L12 AlCu3 [Pm-3m] / r2SCAN meta-GGA (remark: metallic, and in good metals electrons carry most of the heat) / Wiedemann–Franz estimate of κe at room temperature: 180 W/m-K / longitudinal speed of sound: 5.31 km s⁻¹ / vt: 2.44 km s⁻¹ / Debye-averaged speed of sound: 2.75 km s⁻¹ / Debye temperature TD: 357 K / minimum lattice thermal conductivity κ_min: 1.1 W/m-K
NiPtV6 [Pm-3] / r2SCAN meta-GGA / intensity reflection coefficient at 450 nm: 60 % / intensity reflection coefficient at 550 nm: 68 % / intensity reflection coefficient at 633 nm: 70 % / intensity reflection coefficient at 650 nm: 69 %
GaAlS3 [Cmc21] / r²SCAN+rVV10 / bulk modulus B0: 46 GPa
Pt6Sc5Zr [Immm] / r2SCAN meta-GGA / shortest Zr–Pt bond length: 2.82 Å / shortest Sc–Pt bond length: 2.83 Å